{"compound": "Ga3Ba2Ge", "space_group": "Fmmm", "system": "vacancy: Ga2", "method": "r2SCAN, with the LDA for the positron, unrelaxed", "positron lifetime with Ga2 missing [ps]": 267}